| compound | space group | case | functional | result |
|---|---|---|---|---|
| Zn4In3MgCa2 | C222, No. 21 | - | HSE06 | density of states within about 0.4 eV of the Fermi level 0.360 states/eV per atom; highest zone-centre vibration of the computed cell 240.7 cm⁻¹ |
| Al6Co4NbTa | I4/mmm, No. 139 | -0.5% biaxial strain in the (100) plane | r²SCAN+SOC | density of states within about 0.4 eV of the Fermi level 0.482 states/eV per atom; energy relative to the unstrained cell 0.693 meV/atom; mean in-plane stress, positive in tension -1.660 GPa |